Simulation summary

zinc oxysulphate in P2₁/m, #11 by r2SCAN+SOC => valence-band spin splitting 0.00 meV, coefficient α of the SOC-induced valence-band spin splitting 0.00 eV Å, SOC-induced conduction-band spin splitting 0.00 meV, spin-splitting parameter α of the conduction band 0.00 eV Å
C₁₆H₈O₃ in P-1, #2 by r2SCAN+SOC => valence-band spin splitting 0.00 meV, coefficient α of the SOC-induced valence-band spin splitting 0.00 eV Å, SOC-induced conduction-band spin splitting 0.00 meV, spin-splitting parameter α of the conduction band 0.00 eV Å
C₄H₆HgN₈S₂ in P2₁/c, #14 by r2SCAN+SOC => valence-band spin splitting 0.00 meV, coefficient α of the SOC-induced valence-band spin splitting 0.00 eV Å, SOC-induced conduction-band spin splitting 0.00 meV, spin-splitting parameter α of the conduction band 0.00 eV Å
CsAtF₂ in R-3m, #166 by r2SCAN+SOC => valence-band spin splitting 0.00 meV, coefficient α of the SOC-induced valence-band spin splitting 0.00 eV Å, SOC-induced conduction-band spin splitting 0.00 meV, spin-splitting parameter α of the conduction band 0.00 eV Å
tripotassium tetrathiovanadate in Pnma, #62 by r2SCAN+SOC => valence-band spin splitting 0.00 meV, coefficient α of the SOC-induced valence-band spin splitting 0.00 eV Å, SOC-induced conduction-band spin splitting 0.00 meV, spin-splitting parameter α of the conduction band 0.00 eV Å
CsAu(N₃)₄ in C2/c, #15 by r2SCAN+SOC => valence-band spin splitting 0.00 meV, coefficient α of the SOC-induced valence-band spin splitting 0.00 eV Å, SOC-induced conduction-band spin splitting 0.00 meV, spin-splitting parameter α of the conduction band 0.00 eV Å
Tl₂CuSbS₄ in I-4, #82 by r2SCAN+SOC => valence-band spin splitting 0.00 meV, coefficient α of the SOC-induced valence-band spin splitting 0.13 eV Å, SOC-induced conduction-band spin splitting 49 meV
cinnabar (mercury(II) sulfide) in P3₂21, #154 by r2SCAN+SOC => valence-band spin splitting 54 meV, coefficient α of the SOC-induced valence-band spin splitting 0.51 eV Å, SOC-induced conduction-band spin splitting 2 meV, spin-splitting parameter α of the conduction band 0.16 eV Å